compound & symmetry & system & method & remark & result \\
\hline
(2×1)-reconstructed Si(100) surface with each dimer capped by one NH$_{2}$ and one H and all NH$_{2}$ on the same side of the row & - & band of the bend of SiH bonded to three Si (4 modes per cell) at the reacting site after the step N-H* + MoO2Cl2 → N-MoO2Cl* + HCl, 1.2 nm² cell & DFT (PBEsol) & not checked against measurements; the product may have lower forms & infrared intensity (per cell, field normal to the surface) 1.8 km/mol \\
reaction H$_{2}$O + Ge(GeH$_{3}$)$_{3}$(OGeH$_{3}$) → GeH$_{4}$ + Ge(OH)(GeH$_{3}$)$_{2}$(OGeH$_{3}$) in aqueous solution & - & undissociated molecules at 1 mol/L in pure water, no explicit solvent & r2SCAN-D4/SMD//B3LYP-D4 & checked against only a few measurements & Gibbs energy of reaction at 25 °C -11.6 kJ/mol \\
ordered Hf$_{0.5}$Zr$_{0.5}$O$_{2}$ & Pc & hydrogen-aluminum pair (H$_{\mathrm{i}}$–Al$_{\mathrm{Hf}}$), polar orthorhombic phase, Hf and Zr in alternate (001) planes, charge +1, spin 1/2, about C1 symmetry, nucleus: O with 1 H at 0.98 Å, 1 Al at 1.94 Å, 1 Zr at 2.43 Å and 1 Hf at 2.59 Å, 2.48 Å from the atom with the most spin & hybrid DFT (HSE06) & a lower, rearranged state exists & net p spin on the atom (in its PAW sphere) 0.056 electrons \\
unmodified iridium (111) & - & ordered monolayer of the sulfonic acid C12H26O3S (R-SO3H → RSO3* + ½ H2, R = dodecyl), 5.24 molecules per nm², 1 per cell & optB88-vdW on rev-vdW-DF2 geometries & not checked against measurements; a thicker slab probably binds a little more strongly & reaction energy per molecule (from the uncoated surface and the gas, negative if favourable) -2.17 eV \\